crystal  space group  case  method  remark  result
the gas-phase dissociation As(NH2)(NHtBu)2⁺ → As(NHtBu)2 + NH2⁺  -  -  ωB97M-V//ωB97X-D3(BJ)  not checked against measurements  dissociation energy at 0 K 6.70 eV
excess sulfur atom in a-Ti₃₅Si₂₂N₄₃  -  one cell, most stable site, distances to neighboring Ti atoms 2.43, 2.55, 2.58 and 2.61 Å, without ZPE correction  r2SCAN  not checked against measurements; a site's energy may be too low, if the glass itself settled; a learned potential made the glass  solution energy at the most stable site (per atom, from triplet S2 gas) -3.10 eV
the reaction Al(CH3CH(CH2)CH3)3Cl* + ZrCl3* → Al(CH3CH(CH2)CH3)2Cl* + Zr(CH3CH(CH2)CH3)Cl3* on Al-terminated D023-ZrAl3(110)  -  -  rev-vdW-DF2  this method missed its lab check  activation barrier from the separately adsorbed reactants 0.63 eV
bare molybdenum (110) substrate  -  band of the umbrella of CH3 bonded to Ga (one mode per cell) at the reacting site after the step GaMe3 → GaMe2* + Me*, cell area 1.1 nm²  PBEsol  not checked against measurements; the product may have lower forms  infrared intensity (per cell, field normal to the surface) 0.4 km/mol
α-cristobalite SiO₂(101) surface with 4.9 single silanol groups/nm²  -  reaction O-H* + ZnMe2 → O-ZnMe* + CH4 (first ligand exchange), 1.63 nm² supercell  r²SCAN+rVV10  -  highest occupied level of the slab (before the step, relative to vacuum) -8.31 eV; lowest unoccupied level of the slab (before the step, relative to vacuum) -1.59 eV; change in the cell's outward dipole (at the transition state, from the surface before the step) 0.18 e Å
amorphous Ti54Al36C10  -  melt-quenched  PBEsol  some light atoms bonded to each other; a learned potential made the glass  typical distance from C to the nearest C 3.11 Å; typical distance from C to the nearest Al 2.85 Å; typical distance from C to the nearest Ti 2.07 Å; typical distance from Al to the nearest Al 2.63 Å; typical distance from Al to the nearest Ti 2.65 Å; typical distance from Ti to the nearest Ti 2.73 Å
β-Si₃N₄(0001) with surface densities of 6.0 nm⁻² for NH₂ and 6.0 nm⁻² for NH  -  band of the antisymmetric C-H stretch of CH3 bonded to O (4 modes per cell) at the reacting site after the step N-H* + Si(nPr)(OMe)3 → N-Si(nPr)(OMe)2* + MeOH, cell area 1.5 nm²  r²SCAN+rVV10  such values missed their lab check in r2SCAN+rVV10; the product may have lower forms  harmonic wavenumber (intensity-weighted mean) 3062 cm-1; anharmonic wavenumber (Morse estimate) 2929 cm-1; harmonic wavenumber with D in place of H 2271 cm-1
zinc-blende gallium monoarsenide  F-43m  complex formed by Mg incorporated on the Ga sublattice and a vacancy on the As sublattice, charge +1, spin 1/2, about C3v symmetry, nucleus: Mg with 3 As at 2.55 to 2.56 Å, part of the defect, 4.09 Å from the atom with the most spin  DD-PBE0 on HSE06 geometries  this charge is never the stable one; not fully relaxed  quadrupole coupling eQVzz/h of ²⁵Mg 16.5 MHz; net spin on the atom (in its Voronoi cell) 0.135 electrons
Cr at the Rh(111)/TiN(111) coincidence interface with Ti-terminated TiN  -  one impurity atom per 1.00 nm², near-coincidence match of 16:13 surface cells, in-plane rotation 13.9°, misfit accommodated by straining TiN -0.4% and -0.4%  RPBE  the same calculation in r2SCAN missed its lab check; an idealized interface, with no sites tried inside the TiN; the conductor would break within itself first  Rice-Wang change in the work of separation per solute atom (negative if embrittling) (solute on the Rh fracture surface) -0.35 eV
diamond (carbon)  -  substitutional Rh impurity, charge 0, spin 1/2, about C3v symmetry, nucleus: Rh with 12 C at 1.83 to 2.57 Å, part of the defect, 1.83 Å from the atom with the most spin  HSE06  transition-metal guests' couplings missed their lab check; the orbital term is left out, and may be large  isotropic ¹⁰³Rh hyperfine coupling a -8.56 MHz; axial ¹⁰³Rh hyperfine coupling b (A∥ = a + 2b) -36.5 MHz
[Ru(NH₃)₄(H₂O)₂]⁴⁺ in aqueous solution  -  spin-1 octahedral complex  B3LYP-D4/C-PCM with no outer waters  -  highest harmonic wavenumber 3743 cm-1
amorphous oxide with a metal composition of In:Ga:Zn = 1:1:4  -  O atom (bonded to 2 Ga and 1 Zn; 2.78 Å from the defect) at interstitial H (charge +1; as a hydroxyl; nearest metals Zn at 2.3 Å, Ga at 2.4 Å, Zn at 2.5 Å, Ga at 2.6 Å and Zn at 3.1 Å)  r2SCAN  such values missed their lab check; a learned potential made the glass; includes a lasting rearrangement of the glass  quadrupole coupling C_Q of ¹⁷O 5.82 MHz; field-gradient asymmetry η 0.13
bare rhodium (111) substrate  -  band of the antisymmetric C-H stretch of CH3 bonded to C (mixed with the symmetric C-H stretch of CH2 bonded to C and Rh; the 2nd highest in wavenumber of 3 such; one mode per cell) at the reacting site after the step ZnEt2 → ZnEt* + Et*, cell area 1.0 nm²  r²SCAN+rVV10  the product may have lower forms  mean length of the stretching bonds 1.101 Å; Cartesian force constant between the bond's two atoms (along the bond) 27.8 eV/Å²; share of the named motion in the band 62 %
H-decorated V_O near the interface between amorphous SiO₂ and monolayer MoS₂  -  1.8 Å into the a-SiO₂ from interface 1  HISS  one site in one model; not checked against measurements  passivation reaction energy (negative if exothermic) exchanging atoms with H2 molecules (Fermi level at mid-gap of monolayer MoS2) -0.49 eV
hydroxylated hexagonal La2O3(0001), with 10.0 OH per nm²  -  reaction O-Zr(C5H5)(NMe2)2* + H2O → O-Zr(C5H5)(NMe2)(OH)* + HNMe2 (co-reactant's ligand exchange; following O-H* + ZrCp(NMe2)3 → O-Zr(C5H5)(NMe2)2* + HNMe2; the grafted Zr is bonded to one O and one OH of the surface), 1.20 nm² cell  r²SCAN+rVV10  this method missed its lab check on barriers; the barrier may be largely the molecule's release from another site  activation barrier (from the adsorbed state) 0.43 eV; transition-state energy (relative to the separated reactants) -0.45 eV; reverse barrier (from the adsorbed products) 0.68 eV
(010)-oriented β-Ga₂O₃ with a hydroxylated surface, 5.8 terminal and 5.8 bridge-bonded OH per nm²  -  reaction O-InCl2* + H2O → O-InCl(OH)* + HCl (co-reactant's ligand exchange; following O-H* + InCl3 → O-InCl2* + HCl; the grafted In is bonded to one O and two OH of the surface), 1.37 nm² surface cell  transition-state theory on r²SCAN+rVV10  this method missed its lab check on barriers; the barrier may be largely the molecule's release from another site; the products lie above the transition state  log10 of the rate constant of crossing the barrier in s⁻¹ (from the adsorbed state, 400 °C) 5.4
monoclinic hafnium(IV) oxide  P2₁/c  complex formed by Ba incorporated on the Hf sublattice and N incorporated on the O sublattice, lowest-energy configuration for each charge state  HSE06  not checked against measurements  transition level above valence band (+2/-1) 1.99 eV; pressure coefficient of the transition level's height above the valence band (+2/-1) 9 meV/GPa; pressure coefficient of the transition level's depth below the conduction band (+2/-1) -8 meV/GPa
a-GaZnO (Ga:Zn = 2:1)  -  O atom (bonded to 2 Ga and 1 Zn at 1.84 to 1.94 Å) (the 3rd highest in coupling of 3 such), defect-free, melt-quenched sample 5  LAK on r²SCAN geometries  such values missed their lab check; a learned potential made the glass  quadrupole coupling C_Q of ¹⁷O 3.64 MHz
amorphous In-Zn oxide (In:Zn = 2:1)  -  Zn atom (neighbours O at 1.94, 2.02, 2.06 and 2.10 Å; nearest metal Zn at 2.93 Å; 4.0 Å from the defect) at an O vacancy holding one H (charge 0; as H on metal; the missing O was bonded to 2 In and 2 Zn; nearest metals Zn at 1.8 Å, Zn at 2.1 Å, In at 2.5 Å, In at 2.8 Å and In at 3.1 Å)  r2SCAN  a learned potential made the glass; it may ionize in a larger cell; this form is never the stable one in HSE06  net s spin on the atom (in its PAW sphere) 0.007 electrons; net p spin on the atom (in its PAW sphere) 0.013 electrons; net d spin on the atom (in its PAW sphere) 0.011 electrons
first transition state in the aqueous cleavage of the Si-Si bond of Si(SiH3)2F-SiH3 (a cluster model of silicon) by water (helped by H3PO4)  -  3 further explicit waters, etchant at 1 mol/L, associative path; at this point: Si-O forms and 2 H transfers  B3LYP-D4/C-PCM  -  Si-Si distance (bond to the leaving group) 2.354 Å; magnitude of the imaginary frequency 732 cm-1; Si-O distance (forming bond) 1.851 Å; angle between the forming bond and the bond to the leaving group 97 degrees
crystalline InGaZnO₄ (R3m) at a substitutional V doping level of 1.4×10²¹/cm³ (Ga-site fraction 11.1%)  -  gallium and zinc occupying different crystal layers, neutral dopant superlattice, r2SCAN cell parameters of the undoped host, site symmetry m (C_s), SOC excluded  HSE06 on r²SCAN geometries  not checked against measurements; another form is close in energy, and other methods may prefer it  mean energy of the majority-spin V d level in the conduction band (above the valence band edge) 5.18 eV; bottom of the majority-spin V d level in the conduction band (above the valence band edge) 4.93 eV; top of the majority-spin V d level in the conduction band (above the valence band edge) 5.45 eV; filling of the majority-spin V d level in the conduction band 0.0 %; share on V of the majority-spin V d level in the conduction band 69 %
gas-phase dissociative electron attachment e⁻ + GeCl3(NHMe) → GeCl3⁻ + NHMe  -  -  CCSD(T)//ωB97X-D3(BJ)  not checked against measurements  thermochemical threshold energy at 0 K -0.39 eV
hafnium zirconate (HfZrO₄)  Cmmm  Ce incorporated on the Hf sublattice  r2SCAN  -  unpaired electrons (charge 0) 0.0; unpaired electrons (charge -1) 1; local moment on the Ce atom (charge -1, in its PAW sphere) 0.95 μB
first saddle point on the reaction path for Si–N bond breaking by water with NH₃ assistance in the water-solvated SiN_x model cluster Si(NHSiH₃)(NH₂)₂-NHSiH₃  -  3 further explicit waters, etchant at 1 mol/L, associative path; at this point: Si-O forms and H transfer  B3LYP-D4/C-PCM  -  Si-N distance (bond to the leaving group) 1.744 Å; magnitude of the imaginary frequency 812 cm-1; Si-O distance (forming bond) 2.122 Å; angle between the forming bond and the bond to the leaving group 85 degrees
Mg at the Σ11 [1-10] symmetric tilt grain boundary with (332) boundary plane in fcc Al  -  taking the place of aluminum atoms, 2.67 solute atoms per square nanometre  PBEsol + Landauer transport  the same calculation in r2SCAN missed its lab check on pure metals' clean boundaries; may not be converged  specific resistance added to the clean boundary's 0.008 fΩ m²; specific resistance 0.319 fΩ m²; mean electron reflection probability 31.8 %; Landauer conductance per area 0.9986 ×10¹⁵ S/m²
a-InZnO (In:Zn = 1:2)  -  O atom (bonded to 3 In and 2 Zn at 2.15 to 2.53 Å), defect-free, melt-quenched sample 7  r²SCAN with semicore states  such values missed their lab check; a learned potential made the glass  quadrupole coupling C_Q of ¹⁷O -1.62 MHz
beta-carborundum  -  Zr incorporated on the C sublattice, neutral, Zr relaxed off-center, resembling a vacancy-interstitial pair  HSE06 (partly with r²SCAN force constants) + T-matrix  not checked against measurements; from a small supercell, whose images affect the defect strongly  lowest resonant phonon-scattering frequency (sharp or broad, from the scattering phase shifts) 3.3 THz
ZrO2  P21/c  baddeleyite structure, axes a < b < c, β = 99°, in shear on (011) along [100], other stresses relaxed  r2SCAN  this method missed its lab check; the functionals may not fail in the same way; the crystal gives way abruptly  ideal shear strength (first peak of the true stress) 11.6 GPa
a-InZnO (In:Zn = 1:5)  -  O atom (bonded to 1 In and 3 Zn at 1.97 to 2.11 Å), defect-free, melt-quenched sample 4  r²SCAN with semicore states  such values missed their lab check; a learned potential made the glass  quadrupole coupling C_Q of ¹⁷O 3.19 MHz
Ir(CH₂CHCH₂)₃* → Ir(CH₂CHCH₂)₂* + CH₂CHCH₂* on CO/Ir(111) (CO precoverage = 5.6 nm⁻²)  -  surface cell area 1.61 nm²  r²SCAN+rVV10//rev-vdW-DF2  the same calculation in rev-vdW-DF2 missed its lab check on clean surfaces' barriers; the barrier may be too high, as the path starts above the reactants' lowest state; no saddle was found on the path  energy of the proposed path's top above the adsorbed reactant 0.52 eV
attack of HF₂⁻(aq) that breaks the Sc–O bond of Sc(OH)₂(H₂O)-OSi(OH)₃ (a cluster representing scandium silicate)  -  3 additional explicit water molecules, 1 M etchant, pathway in which the metal first binds the incoming group  ωB97M-V/C-PCM//B3LYP-D4  this method missed its lab check; the change with temperature is unreliable; the metal has fewer neighbors than in many solids, so may react far more easily than its film; the metal may hold too few waters; ωB97M-V's barriers on metals are below measured ones; forms with a further bridge, which can be much lower, were left out  log10 of the Eyring rate per bond in s⁻¹ (80 °C, 1 mol/L of etchant) 6.5
amorphous In-Ga-Zn oxide (In:Ga:Zn = 10:1:1)  -  In atom (neighbours O at 2.06, 2.09, 2.13, 2.16 and 2.23 Å; nearest metal In at 3.20 Å; 2.72 Å from the defect) at interstitial H (charge +1; as a hydroxyl; nearest metals In at 2.7 Å, In at 2.7 Å, In at 2.7 Å, In at 3.2 Å and In at 3.2 Å)  HSE06 ΔSCF on r²SCAN geometries  not checked against measurements; a learned potential made the glass; the structure isn't a minimum in HSE06; without the cell's charged background, about 0.2 eV higher per unit of positive charge  core-level In 3d binding-energy shift (relative to its element's mean in the defect-free film) 0.38 eV